{"compound": "MnFeCo2Ni4", "space_group": "Pmm2", "system": "+2.4% uniaxial strain along [001]", "method": "DFT-PBEsol", "volume [Å³ per atom]": 10.8}
{"compound": "AsGa7P6", "space_group": "R3m", "method": "DFT (LDA)", "hole mass (harmonic mean over directions) [m_e]": 0.228, "shear modulus (Hill average) [GPa]": 54.79, "Young's modulus (Hill average) [GPa]": 136.0, "elastic constant C11 [GPa]": 169.7, "elastic constant C12 [GPa]": 51.38}